Task: estimate the HISS result for a Ge dangling bond (backed by two Si and one Ge) with added OH near the interface of SiO2 on relaxed Si0.5Ge0.5(001) (within Si0.5Ge0.5, 0.5 Å from interface no. 2) (remark: one site in one model; the site was built around H, so may be tight; a lower structure may be missing; not checked against measurements).
Answer: passivation reaction energy (negative if exothermic) exchanging atoms with O2 molecules and H2 molecules (Fermi level at mid-gap of Si0.5Ge0.5) -3.40 eV and passivation reaction energy (negative if exothermic) from H2O, releasing 1/2 H2 (Fermi level at mid-gap of Si0.5Ge0.5) -0.64 eV